[RPBE//r²SCAN+rVV10] bare bixbyite In2O3(111) surface, reaction In* + BF3(g) → [1 B in In's place]* + InF3(g) at a top In atom (originally bonded to 5 O), 1.78 nm² slab cell (remark: not checked against measurements): conversion reaction energy = 3.01 eV